Ga3Fe2 (space group #164) by HSEsol → lowest optical phonon at the zone centre (negative if imaginary) 72.71 cm⁻¹
ordered In2.5Ga0.5S4 (space group #82), at 6 GPa by DFT (LDA) → density of states within about 0.4 eV of the Fermi level 0.199 states/eV per atom
Cu3Hg2 (space group #12) by DFT-r2SCAN → volume 15.4 Å³ per atom
ZrAl3-type InPd3, +2% uniaxial strain along [001] by DFT-HSE06 → lowest optical phonon at the zone centre (negative if imaginary) 97.06 cm⁻¹